Crystal, Space group, System, Theory, Remark, Density of states within about 0.2 eV of the Fermi energy [states/eV per atom]
Au2Ag3In2, C2/m, "(001) surface, 13.1 Å film", LDA, doubtful, 0.388
RhYMg(001) surface, "Pnma, no. 62", film 12.7 angstroms in thickness, optB88-vdW, -, 0.529
AgPtSc(001) surface, "P4/nmm, no. 129", film 8.7 angstroms in thickness, PBEsol, -, 0.625
Zn2Pt3, -, "(0001) surface slab, film thickness ~11 Å, {111}-oriented with respect to the parent cubic axes", SCAN+rVV10, -, 0.457